We ran r2SCAN+rVV10 on O3-type sodium chromite and found that its bulk elastic modulus is 141 GPa.